Calculated properties

Within DFT (PBEsol), a (0 1 0)-oriented surface of Cr2Y2C3 in No. 12 (film thickness 8.4 Å) is found to have a D(E) averaged from about 0.2 eV below to about 0.2 eV above E_F of 0.625 states/eV per atom. Within r²SCAN+D3(BJ)-ATM, a (1 0 0)-oriented surface of Al5AuPtSr in No. 44 (film thickness 6.2 Å) (remark: doubtful) is found to have a D(E) averaged from about 0.2 eV below to about 0.2 eV above E_F of 0.377 states/eV per atom. A (1 0 0)-oriented surface of Pd7Mo in No. 139 (film thickness 3.9 Å) was studied in r²SCAN+SOC, where its D(E) averaged from about 0.2 eV below to about 0.2 eV above E_F equals 0.838 states/eV per atom. CuAgS6 in No. 12 was studied in r²SCAN+D3(BJ), where its D(E) averaged from about 0.2 eV below to about 0.2 eV above E_F equals 0.329 states/eV per atom. A (1 0 1)-oriented surface of MnZr5Sb2 in No. 140 (film thickness 12.2 Å) was studied in MS-PBEl (remark: doubtful), where its D(E) averaged from about 0.2 eV below to about 0.2 eV above E_F equals 0.892 states/eV per atom, its spin polarisation near the Fermi level equals 10.40 % and its max. atomic spin moment m_s equals 2.317 μB. A (10-11) slab of Ag4Au (t_film ≈ 10 Å, surface ∥ parent {733}_cubic, outermost Ag → In) was studied in hybrid DFT (HSE06), where its D(E) averaged from about 0.2 eV below to about 0.2 eV above E_F equals 0.240 states/eV per atom. Within r²SCAN+SOC, a (11-20)-oriented surface of Bi2La3S in No. 164 (film thickness 4.5 Å) is found to have a D(E) averaged from about 0.2 eV below to about 0.2 eV above E_F of 0.476 states/eV per atom. Within BLYP, a (1 0 0)-oriented surface of Cu2La4O in No. 139 (film thickness 7.4 Å) is found to have a D(E) averaged from about 0.2 eV below to about 0.2 eV above E_F of 1.355 states/eV per atom. Within r²SCAN+SOC, W3Mo in P4/nmm is found to have a D(E) averaged from about 0.2 eV below to about 0.2 eV above E_F of 0.448 states/eV per atom. A (1 0 0)-oriented surface of Ga3V in No. 139 (film thickness 9.2 Å) was studied in WC, where its D(E) averaged from about 0.2 eV below to about 0.2 eV above E_F equals 0.654 states/eV per atom. A (0 0 1)-oriented surface of Cu2Y3Mg4 in No. 12 (film thickness 7.6 Å) was studied in DFT (r2SCAN) (remark: doubtful), where its D(E) averaged from about 0.2 eV below to about 0.2 eV above E_F equals 0.698 states/eV per atom. The (110) surface of BaPdSn in P213 (10.0 Å film) was studied in DFT (PBEsol), where its D(E) averaged from about 0.2 eV below to about 0.2 eV above E_F equals 0.485 states/eV per atom. A (0 0 1)-oriented surface of AlRu6Ti5 in No. 71 (film thickness 19.3 Å) was studied in DFT (PBEsol), where its D(E) averaged from about 0.2 eV below to about 0.2 eV above E_F equals 0.425 states/eV per atom. A (11-20)-oriented surface of Mo3TaC2N2 in No. 187 (film thickness 4.3 Å) was studied in optB88-vdW, where its D(E) averaged from about 0.2 eV below to about 0.2 eV above E_F equals 0.655 states/eV per atom. A (1 0 1)-oriented surface of Ru5Nb2Ti3 in No. 123 (film thickness 12.0 Å) was studied in vdW-DF3-opt2, where its D(E) averaged from about 0.2 eV below to about 0.2 eV above E_F equals 0.505 states/eV per atom. AgAu4Ni in No. 123 was studied in r²SCAN+rVV10, where its D(E) averaged from about 0.2 eV below to about 0.2 eV above E_F equals 0.439 states/eV per atom. Within TM, a (1 0 0)-oriented surface of PtLaMg in No. 129 (film thickness 8.4 Å) is found to have a D(E) averaged from about 0.2 eV below to about 0.2 eV above E_F of 0.713 states/eV per atom. The (11-20) surface of LaScNi2Ga2 in P-3m1 (8.5 Å film) was studied in DFT (r2SCAN), where its D(E) averaged from about 0.2 eV below to about 0.2 eV above E_F equals 0.911 states/eV per atom. Within rev-vdW-DF2, the (110) surface of Rh4PdAl5 in P4/mmm (8.3 Å film) is found to have a D(E) averaged from about 0.2 eV below to about 0.2 eV above E_F of 0.484 states/eV per atom. A (1 1 1)-oriented surface of L12 Co3V (film thickness 10.0 Å) was studied in vdW-DF2 (remark: doubtful), where its D(E) averaged from about 0.2 eV below to about 0.2 eV above E_F equals 1.082 states/eV per atom, its spin polarisation near the Fermi level equals -39.67 % and its max. atomic spin moment m_s equals 1.071 μB. Within DFT (r2SCAN), a (10-10)-oriented surface of Bi2PtNi in No. 164 (film thickness 11.1 Å) is found to have a D(E) averaged from about 0.2 eV below to about 0.2 eV above E_F of 0.545 states/eV per atom. A (100) film of PtZn3 (about 8 Å thick, with Co for the outermost Pt) was studied in HISS (remark: doubtful), where its D(E) averaged from about 0.2 eV below to about 0.2 eV above E_F equals 0.182 states/eV per atom, its spin polarisation near the Fermi level equals 3.65 % and its max. atomic spin moment m_s equals 1.978 μB. Al3CuPd2 in No. 123 was studied in TM, where its D(E) averaged from about 0.2 eV below to about 0.2 eV above E_F equals 0.281 states/eV per atom. A (1 1 0)-oriented surface of Ni2ZrMg in No. 225 (film thickness 6.6 Å) was studied in DFT-LDA, where its D(E) averaged from about 0.2 eV below to about 0.2 eV above E_F equals 0.707 states/eV per atom.